Calculated properties

## Mg12Be12Al3Si22P47 (P1, No. 1), spin-restricted
LAK results
V/N: 19.1 Å³/atom

## Li4Ba2CaSi2N6 (C2/m, No. 12)
an estimate of Ce³⁺'s light (r2SCAN+U ΔSCF and a learned potential's force constants) results
estimated Stokes shift for trivalent cerium: 0.28 eV
estimated FWHM of each of the two Ce³⁺ emission bands at room temperature: 221 meV

## Sc4Mg3Si2(10-2) surface (P2/m, No. 10)
r²SCAN results
workfunction: 3.13 eV

## In7Ga8SbP16 (I-42m, No. 121)
r2SCANh results
E_form: -0.36 eV atom⁻¹

## Ti10Si5Te2 (Ccce, No. 68)
r²SCAN results
ρ: 5.17 g/cm^3
energy relative to competing phases: 46 meV per atom
cohesive energy E_c: 5.16 eV atom⁻¹
DOS at E_F: 0.64 per eV per atom

## ZnAl7As8(110) surface (F-43m, No. 216)
r²SCAN results
workfunction: 5.25 eV

## Th3Ni3Sb4 (I-43d, No. 220), neutral vacant Ni site, nickel chemical potential at its upper limit
r²SCAN results
E_form: 0.72 eV

## tetragonal scheelite BiVO4(112) surface
r²SCAN results
E_surf: 0.52 J/m²

## Nb2InB3 (Cmcm, No. 63)
r²SCAN results
E_form: -0.59 eV atom⁻¹

## Hf2ZrO5Se (P21/c)
r2SCAN+rVV10 results
V/N: 12.3 Å³/atom

## Ca2BiNbO6(01-15) surface (R3, No. 146)
r²SCAN results
E_surf: 0.89 J/m²

## Ni7IrAs7TeSe8(100) surface (P1, No. 1), slab: large
BEEF-vdW, on RPBE's structures results
E_ads(H) from BEEF-vdW: -0.26 eV